Computed values

We ran derived from the RPA on formation and cohesion (on PBEsol's orbitals) on distrontium cerate (Sr2CeO4) (space group Pbam) and found that its RPA-calculated energy of formation per atom of oxygen is -5.76 eV.